DFT results

| Crystal | Symmetry | Functional | ΔEf [eV per atom] |
|---|---|---|---|
| monoclinic NiCs3Br5 | No. 12 | r2SCAN+U+rVV10 | -1.58 |
| orthorhombic CuCeSrSeS2 | No. 63 | r²SCAN | -1.88 |